DFT results

Formula, Symmetry, System, Theory, Remark, Result
adsorbate-free Cu(111) surface, -, "ordered monolayer of the thiol C18H38S (R-SH → RS* + ½ H2, R = octadecyl)", BEEF-vdW on rev-vdW-DF2 geometries, this kind of calculation missed its lab check; without the metal adatoms that real thiolates bind, "energetically most favorable coverage on a per-molecule basis (out of 3.64, 4.55 and 5.21) 4.55 molecules/nm²"
V_O–Y_Hf defect associate at the (011) wall between head-to-tail 90° domains in polar Pca2₁ Hf0.5Zr0.5O2, -, "a twin that exchanges b and c, by the operation (a,c,b), cations ordered in planes that alternate along a, charge +1, defect at (0, 0, 0) and (0.25, -0.25, -0.25) of the non-polar parent's cell, 3-fold O site, one defect per 75 Å² of wall", PBEsol on r²SCAN+rVV10 geometries, "not checked against measurements; the periodic cell distorts the wall's potential step; the wall slides freely from some places; uncorrected for its images' field, which can attract the wall", defect–domain-wall binding energy (positive = attractive) 0.599 eV
InP, -, "Ta incorporated on the In sublattice, charge q = 0, 2S = 2, n_def = 1×10²⁰ cm⁻³", HSE06 (partly with r²SCAN force constants) + T-matrix and Boltzmann transport, "the same calculation in r2SCAN missed its lab check; leaves out scattering by the defect's spin or reorientation; from a small supercell, whose images affect the defect strongly", suppression of the phonon thermal conductivity at 300 K 37 %; defect contribution to the thermal resistivity at 300 K 8.3 m K/kW
bare Mo(110), -, "reaction H2 → H* + H*, 1.12 nm² cell, gas at 10 Pa", transition-state theory on optB88-vdW//r²SCAN+rVV10, r2SCAN+rVV10 missed its lab check on barriers; assumes that the H is carried off, "common logarithm of the net per-site reaction rate in s⁻¹ at 150 °C, competition from other reactions ignored 5.2; common logarithm of the net per-site reaction rate in s⁻¹ at 250 °C, competition from other reactions ignored 5.2; common logarithm of the net per-site reaction rate in s⁻¹ at 350 °C, competition from other reactions ignored 5.1; common logarithm of the net per-site reaction rate in s⁻¹ at 450 °C, competition from other reactions ignored 5.0"
β-Si3N4(0001) functionalized with Si-H (6.0 nm⁻²) and NH (6.0 nm⁻²), -, "aniline adsorbed, lateral cell area: 1.50 nm²", ωB97M-V//r²SCAN+rVV10, not checked against measurements, non-dissociative adsorption energy (negative if bound) -0.71 eV
amorphous InGaZnO4 with an areal OH density of 6.9 groups/nm², -, "reaction O-H* + O-Zr(NEtMe)3* → (O)2Zr(NEtMe)2* + HNEtMe (later ligand exchange; following O-H* + Zr(NEtMe)4 → O-Zr(NEtMe)3* + HNEtMe; the grafted Zr is bonded to one O and one OH of the surface), 1.16 nm² slab cell", r²SCAN+rVV10, this method missed its lab check on barriers; a higher saddle may lie on the way; may be largely strain; one patch of a glass that a learned potential made; other bonds change too; the saddle covers only a later part of the step; the saddle may be that of another motion, backward barrier from the adsorbed products 0.87 eV; overall kinetic barrier for reaction and desorption (largest cumulative climb between any state and a later one) 0.98 eV
free-OH-terminated a-SiO2 with 0.7 HCl/nm² adsorbed (rearranged structure), -, lateral cell area of 1.45 nm², r²SCAN+rVV10, "a rebuilt layer, which a real surface needn't reach; one patch of a glass that a learned potential made", valence-band maximum (VBM) of the upper half-slab on the absolute vacuum scale -8.48 eV; LUMO energy of the top half of the slab with respect to the vacuum level -2.20 eV
chlorine-terminated Si(110) surface, -, "reaction GeH4(g) + Cl* → GeH3* + HCl(g) (exchange with a surface group; the two bonds swap partners) at a surface Si atom, 1.25 nm² slab cell", rev-vdW-DF2//r²SCAN+rVV10, not checked against measurements; includes the strain of a crowded layer, "precursor-state adsorption energy before reaction (negative = bound) -0.16 eV; reaction energy ΔE, separated reactants → separated products 0.48 eV; E(adsorbed products) − E(separated reactants), before desorption 2.72 eV"
clean (100) surface of MgO, -, "reaction Mg* + CH3COOH(g) → Mg(CH3COO)* + H* (on O) at a top Mg atom (originally bonded to 5 O), lateral cell area of 1.41 nm²", r²SCAN+rVV10, not checked against measurements, reaction energy for uptake of the ligand -1.62 eV
NiAl, Pm-3m, "vacancy-mediated Rh diffusion, occupying the Al lattice site, associated with a missing Al atom", optB86b-vdW on r²SCAN geometries, "not checked against measurements; a lower, disordered structure isn't counted; an upper bound; activation energies built on it missed their lab check", "barrier to long-range 3D migration 2.08 eV; highest saddle-point energy for solute jumps, relative to the most stable solute–vacancy pair 1.05 eV"
amorphous oxide with a metal composition of In:Ga:Zn = 3:1:1, -, "In atom (with a share of the trapped electrons; neighbours O at 2.11, 2.16, 2.26 and 2.28 Å; nearest metal In at 2.72 Å; 4.43 Å from the defect) at interstitial H (charge -1; as a hydroxyl; nearest metals Ga at 2.3 Å, In at 2.5 Å, In at 2.5 Å, In at 2.8 Å and Ga at 2.9 Å)", r²SCAN, "not checked against measurements; a learned potential made the glass; it may ionize in a larger cell; metals trap two of the electrons, and in HSE06 such forms are almost never as stable as charge +1; includes a lasting rearrangement of the glass; without the cell's charged background, about 0.2 eV higher per unit of positive charge; with the core hole its sign may differ", "initial-state indium 1s core-electron binding energy minus its mean value in the film without defects 0.25 eV; ΔEB(In 1s, initial state) with respect to the same site in the defect-free cell 0.47 eV"
"HfO2 (polar orthorhombic, No. 29) doped with Y and Nb on 3.12% and 3.12% of the cation sites respectively", -, "unstressed, a single quasi-random Hf30YNbO64 supercell, uniform P reversal in which polar and spacer layers trade places", r²SCAN+rVV10, -, average relative displacement of anions and cations on polarization reversal 0.570 Å; effective charge per anion over the polarization reversal path -1.95 e